Calculations on Na<sub>4</sub>SiSe<sub>4</sub> in Pnma, orthorhombic with r2SCAN with spin–orbit coupling yield a valence spin splitting of 0.00 meV, a valence spin splitting coefficient α of 0.00 eV Å, a conduction spin splitting of 0.00 meV and a conduction spin splitting coefficient α of 0.00 eV Å.
With r2SCAN with spin–orbit coupling, we obtain for Ag<sub>2</sub>UO<sub>2</sub>(SeO<sub>3</sub>)<sub>2</sub> in P2<sub>1</sub>/c, monoclinic a valence spin splitting of 0.00 meV, a valence spin splitting coefficient α of 0.00 eV Å, a conduction spin splitting of 0.00 meV and a conduction spin splitting coefficient α of 0.00 eV Å.
Calculations on Li<sub>2</sub>PdTeO<sub>6</sub> in Pnn2, orthorhombic with r2SCAN with spin–orbit coupling yield a valence spin splitting of 7 meV, a valence spin splitting coefficient α of 0.06 eV Å and a conduction spin splitting of 6 meV.
Calculations on BaLaAgS<sub>3</sub> in Pnma, orthorhombic with r2SCAN with spin–orbit coupling yield a valence spin splitting of 0.00 meV, a valence spin splitting coefficient α of 0.00 eV Å, a conduction spin splitting of 0.00 meV and a conduction spin splitting coefficient α of 0.00 eV Å.
Calculations on K<sub>2</sub>SrCdP<sub>2</sub> in Pmc2<sub>1</sub>, orthorhombic with r2SCAN with spin–orbit coupling yield a valence spin splitting of 5 meV, a valence spin splitting coefficient α of 0.17 eV Å and a conduction spin splitting of 0.00 meV.
With r2SCAN with spin–orbit coupling, we obtain for K<sub>2</sub>NaLiSe<sub>2</sub> in Ibam, orthorhombic a valence spin splitting of 0.00 meV, a valence spin splitting coefficient α of 0.00 eV Å, a conduction spin splitting of 0.00 meV and a conduction spin splitting coefficient α of 0.00 eV Å.
With r2SCAN with spin–orbit coupling, we obtain for K2GeBr2Cl2 in I4/mmm a valence spin splitting of 0.00 meV, a valence spin splitting coefficient α of 0.00 eV Å, a conduction spin splitting of 0.00 meV and a conduction spin splitting coefficient α of 0.00 eV Å.
With r2SCAN with spin–orbit coupling, we obtain for InGaSnO5 in P2/m a valence spin splitting of 0.00 meV, a valence spin splitting coefficient α of 0.00 eV Å, a conduction spin splitting of 0.00 meV and a conduction spin splitting coefficient α of 0.00 eV Å.
With r2SCAN with spin–orbit coupling, we obtain for (H3O)Sc(H5O2)F5·2H2O in Pc a valence spin splitting of 0.00 meV and a conduction spin splitting of 0.00 meV.
With r2SCAN with spin–orbit coupling, we obtain for ScGaAl<sub>2</sub>O<sub>6</sub> in C2/c, monoclinic a valence spin splitting of 0.00 meV, a valence spin splitting coefficient α of 0.00 eV Å, a conduction spin splitting of 0.00 meV and a conduction spin splitting coefficient α of 0.00 eV Å.
With r2SCAN with spin–orbit coupling, we obtain for Na<sub>3</sub>AlBr<sub>6</sub> in Cmc2<sub>1</sub>, orthorhombic a valence spin splitting of 6 meV and a conduction spin splitting of 0.00 meV.
With r2SCAN with spin–orbit coupling, we obtain for C<sub>9</sub>H<sub>20</sub>O<sub>4</sub>S<sub>2</sub> in P-1, triclinic a valence spin splitting of 0.00 meV, a valence spin splitting coefficient α of 0.00 eV Å, a conduction spin splitting of 0.00 meV and a conduction spin splitting coefficient α of 0.00 eV Å.
Calculations on C<sub>11</sub>H<sub>18</sub>CdO<sub>10</sub> in P-1, triclinic with r2SCAN with spin–orbit coupling yield a valence spin splitting of 0.00 meV, a valence spin splitting coefficient α of 0.00 eV Å, a conduction spin splitting of 0.00 meV and a conduction spin splitting coefficient α of 0.00 eV Å.
Calculations on Na2ZnPd2O6 in C2/m with r2SCAN with spin–orbit coupling yield a valence spin splitting of 0.00 meV, a valence spin splitting coefficient α of 0.00 eV Å, a conduction spin splitting of 0.00 meV and a conduction spin splitting coefficient α of 0.00 eV Å.
With r2SCAN with spin–orbit coupling, we obtain for K<sub>2</sub>AgZnBr<sub>5</sub> in Cmc2<sub>1</sub>, orthorhombic a valence spin splitting of 2 meV, a valence spin splitting coefficient α of 0.05 eV Å, a conduction spin splitting of 0.00 meV and a conduction spin splitting coefficient α of 0.08 eV Å.
Calculations on Zn3AsIBr2 in Pm with r2SCAN with spin–orbit coupling yield a valence spin splitting of 5 meV, a valence spin splitting coefficient α of 0.34 eV Å, a conduction spin splitting of 0.00 meV and a conduction spin splitting coefficient α of 0.16 eV Å.
Calculations on FrNa<sub>2</sub>NbSe<sub>4</sub> in I-42m, tetragonal with r2SCAN with spin–orbit coupling yield a valence spin splitting of 6 meV and a conduction spin splitting of 0.00 meV.
With r2SCAN with spin–orbit coupling, we obtain for C17H13N3O in P-1 a valence spin splitting of 0.00 meV, a valence spin splitting coefficient α of 0.00 eV Å, a conduction spin splitting of 0.00 meV and a conduction spin splitting coefficient α of 0.00 eV Å.
Calculations on C<sub>15</sub>H<sub>10</sub>CsNO<sub>4</sub> in P2<sub>1</sub>, monoclinic with r2SCAN with spin–orbit coupling yield a valence spin splitting of 0.00 meV and a conduction spin splitting of 0.00 meV.
With r2SCAN with spin–orbit coupling, we obtain for ZnAl2Cl8 in C2/m a valence spin splitting of 0.00 meV, a valence spin splitting coefficient α of 0.00 eV Å, a conduction spin splitting of 0.00 meV and a conduction spin splitting coefficient α of 0.00 eV Å.
With r2SCAN with spin–orbit coupling, we obtain for CaMoON<sub>2</sub> in P1, triclinic a valence spin splitting of 0.00 meV, a conduction spin splitting of 2 meV and a conduction spin splitting coefficient α of 0.09 eV Å.
Calculations on RaBi<sub>2</sub>O<sub>4</sub> in C2/m, monoclinic with r2SCAN with spin–orbit coupling yield a valence spin splitting of 0.00 meV, a valence spin splitting coefficient α of 0.00 eV Å, a conduction spin splitting of 0.00 meV and a conduction spin splitting coefficient α of 0.00 eV Å.
Calculations on Ba2BN2Cl in I4132 with r2SCAN with spin–orbit coupling yield a valence spin splitting of 0.00 meV and a conduction spin splitting of 0.00 meV.
With r2SCAN with spin–orbit coupling, we obtain for K<sub>2</sub>TlAuCl<sub>6</sub> in P-1, triclinic a valence spin splitting of 0.00 meV, a valence spin splitting coefficient α of 0.00 eV Å, a conduction spin splitting of 0.00 meV and a conduction spin splitting coefficient α of 0.00 eV Å.
Calculations on AlPSe2S2 in P222 with r2SCAN with spin–orbit coupling yield a valence spin splitting of 0.00 meV and a conduction spin splitting of 0.00 meV.
With r2SCAN with spin–orbit coupling, we obtain for C<sub>14</sub>H<sub>15</sub>N<sub>5</sub>S in P-1, triclinic a valence spin splitting of 0.00 meV, a valence spin splitting coefficient α of 0.00 eV Å, a conduction spin splitting of 0.00 meV and a conduction spin splitting coefficient α of 0.00 eV Å.
With r2SCAN with spin–orbit coupling, we obtain for C<sub>22</sub>H<sub>16</sub>N<sub>2</sub>O<sub>14</sub> in P-1, triclinic a valence spin splitting of 0.00 meV, a valence spin splitting coefficient α of 0.00 eV Å, a conduction spin splitting of 0.00 meV and a conduction spin splitting coefficient α of 0.00 eV Å.
Calculations on NaC<sub>10</sub>NF<sub>14</sub> in P-1, triclinic with r2SCAN with spin–orbit coupling yield a valence spin splitting of 0.00 meV, a valence spin splitting coefficient α of 0.00 eV Å, a conduction spin splitting of 0.00 meV and a conduction spin splitting coefficient α of 0.00 eV Å.
With r2SCAN with spin–orbit coupling, we obtain for CaMgSe<sub>2</sub> in R3m, rhombohedral a valence spin splitting of 0.00 meV and a conduction spin splitting of 0.00 meV.
Calculations on CH4O2N2 in P212121 with r2SCAN with spin–orbit coupling yield a valence spin splitting of 0.00 meV and a conduction spin splitting of 0.00 meV.
Calculations on CsNaPdAs<sub>2</sub> in Cmcm, orthorhombic with r2SCAN with spin–orbit coupling yield a valence spin splitting of 0.00 meV, a valence spin splitting coefficient α of 0.00 eV Å, a conduction spin splitting of 0.00 meV and a conduction spin splitting coefficient α of 0.00 eV Å.
With r2SCAN with spin–orbit coupling, we obtain for KInSbH in R3m, rhombohedral a valence spin splitting of 0.00 meV, a conduction spin splitting of 0.00 meV and a conduction spin splitting coefficient α of 0.37 eV Å.